Simulation summary

## CH3OH* dissociating into CH2OH* and H* on Mo (110) precovered with 1.1 methylbenzene per square nanometre, simulation cell of 1.75 nm² in the surface plane
r2SCAN+rVV10//rev-vdW-DF2 results
remark: the same calculation in rev-vdW-DF2 missed its lab check on clean surfaces' barriers; the clean surface's cell may differ in width
coverage-induced shift of the transition-state energy from its clean-surface value, both relative to the gas phase: 0.10 eV

## reaction Ir(CH2CHCHCH2)(Cp)* → Ir(CH2CHCCH2)(Cp)* + H* on Ir(211) precovered with 1.6 (Cp) per nm², simulation cell of 1.82 nm² in the surface plane
rev-vdW-DF2 results
remark: this method missed its lab check on clean surfaces' barriers; the clean surface was searched harder than the layer; it binds differently on the clean surface
coverage-induced shift of the transition-state energy from its clean-surface value, both relative to the gas phase: 1.25 eV

## the reaction CH3CH(CH3)OH* → CH3C(CH3)OH* + H* on Ru(0001) precovered with 0.6 cymene per nm², 1.59 nm² cell, cymene: p-cymene
RPBE//rev-vdW-DF2 results
remark: the clean surface's cell may differ in width
coverage-induced shift of the transition-state energy from its clean-surface value, both relative to the gas phase: 0.15 eV

## elementary step *CH3CH2OH → *CH2CH2OH + *H on Rh(111) in the presence of 1.9 adsorbed MeCp per nm², simulation cell of 1.57 nm² in the surface plane
rev-vdW-DF2 results
remark: this method missed its lab check on clean surfaces' barriers; it binds differently on the clean surface; the clean surface's cell may differ in width
coverage-induced shift of the transition-state energy from its clean-surface value, both relative to the gas phase: 0.22 eV